DFT-r2SCAN gives LuBe2 [Fd-3m] a K0 of 83 GPa.
DFT-r2SCAN predicts that hexagonal TaNiB [P-62m, No. 189] has a density ρ of 12.73 g/cm3, an energy of cohesion of 6.87 eV per atom and a density of states at the Fermi energy of 0.27 per eV per atom.
DFT-r2SCAN gives hexagonal Hf3Ti2Ir3 [P63/mcm, No. 193] (remark: the magnetic order is undecided) a maximum magnetic moment on an individual atom of 0.25 Bohr magnetons, a magnetisation μ0M of 0.00 T, a magnitude of the spin polarization at the Fermi level of 0.0 % and a lowest energy among non-FM spin configurations, referenced to FM of -2 meV per magnetic atom.
DFT-r2SCAN predicts that triclinic Na4GeO4 [P1, No. 1] (ISPIN = 1) has a density ρ of 2.92 g/cm3 and an energy of cohesion of 3.97 eV per atom.
DFT-r2SCAN gives orthorhombic CaFe2Se4 [Cccm, No. 66] an atomic volume of 24.3 Å³/atom.
G0W0@r²SCAN (with r²SCAN's spin-orbit coupling added) predicts that trigonal K2PtF6 [P-3m1, No. 164] has a theoretical Eg^dir (G0W0+SOC) of 6.85 eV and a smallest vertical gap minus band gap by single-shot GW including spin-orbit effects of 0.03 eV.
r²SCAN+D4 predicts that triclinic (SOBr2)(SO2Cl2) [P-1, No. 2] has a density ρ of 2.60 g/cm3 and an energy above the convex hull of competing phases of 16 meV per atom.
r²SCAN+rVV10 predicts that hexagonal Ba3CuGe5 [P-62m, No. 189] has a formation energy of -0.61 eV per atom.